DFT results

LaCoH<sub>6</sub> (space group R-3m, no. 166)
functional: derived from G0W0 from HSE06
band gap reduction from HSE06 to G0W0: -0.16 eV